With DFT-r2SCAN, we obtain for Si in an interstitial position in SnPd3La4 (Pmm2) (remark: with one Pd atom pushed out of its site, with the framework broken) a binding energy of one added Si atom of 0.48 eV.
With DFT-r2SCAN, we obtain for Si in an interstitial position in InMg2SbN4 (Pmn21) (remark: with the framework broken) a binding energy of one added Si atom of -3.02 eV.
With DFT-r2SCAN, we obtain for Si in an interstitial position in Zr3Ge (P42/n) a binding energy of one added Si atom of 0.23 eV, a volume that one added Si atom takes up of 17.8 Å³ and a change of the cell's net moment with one Si atom added of 0.00 μB.
With DFT-r2SCAN, we obtain for Si in an interstitial position in AuHf2N (P63/mmc) a binding energy of one added Si atom of 1.04 eV, a volume that one added Si atom takes up of 9.3 Å³ and a change of the cell's net moment with one Si atom added of 0.00 μB.
With r2SCAN+rVV10, we obtain for interstitial Si in Pr3Th5As8 (R-3m) (remark: sensitive to the k-mesh) a binding energy of one added Si atom of -3.20 eV.
With DFT-r2SCAN, we obtain for Si in an interstitial position in tetragonal Mo3Gd2O12 (remark: with one Mo atom pushed out of its site, with the framework broken) a binding energy of one added Si atom of -0.14 eV.
With DFT-r2SCAN, we obtain for Si in an interstitial position in Hf5O2N5 (C2/m) a binding energy of one added Si atom of -4.68 eV, a volume that one added Si atom takes up of 12.6 Å³ and a change of the cell's net moment with one Si atom added of 0.00 μB.
Calculations on Si in an interstitial position in Pt2Ge3 (Pnma) with DFT-r2SCAN (remark: with the framework broken) yield a binding energy of one added Si atom of -1.17 eV.
With DFT-r2SCAN, we obtain for Si in an interstitial position in orthorhombic Mo3In2O12 (remark: with the framework broken) a binding energy of one added Si atom of 0.19 eV.
Calculations on Si in an interstitial position in Fe2P-type Pd2Ge with DFT-r2SCAN (remark: with one Ge atom pushed out of its site, with the framework broken) yield a binding energy of one added Si atom of -0.05 eV.
With DFT-r2SCAN, we obtain for interstitial Si in MgSi23 (Pm-3n) a binding energy of one added Si atom of -2.38 eV, a volume that one added Si atom takes up of -1.7 Å³ and a change of the cell's net moment with one Si atom added of 0.00 μB.
With DFT-r2SCAN, we obtain for Si in an interstitial position in Pd5Sr2Li5 (Pmmm) (remark: with one Li atom pushed out of its site, with the framework broken) a binding energy of one added Si atom of 0.87 eV.
Calculations on Si in an interstitial position in ZrMg4N4 (P-1) with DFT-r2SCAN yield a binding energy of one added Si atom of -1.55 eV, a volume that one added Si atom takes up of 7.8 Å³ and a change of the cell's net moment with one Si atom added of 0.00 μB.
With DFT-r2SCAN, we obtain for interstitial Si in ScRhAl5 (P4/mmm) (remark: with one Al atom pushed out of its site, sensitive to the k-mesh, with the framework broken) a binding energy of one added Si atom of -1.77 eV.
Calculations on interstitial Si in Ca2ScO3 (Immm) with DFT-r2SCAN (remark: with the framework broken) yield a binding energy of one added Si atom of -4.08 eV.
With DFT-r2SCAN, we obtain for Si in an interstitial position in Cu4Pd15Sc (P4/mmm) a binding energy of one added Si atom of 0.44 eV, a volume that one added Si atom takes up of 22.3 Å³ and a change of the cell's net moment with one Si atom added of 0.00 μB.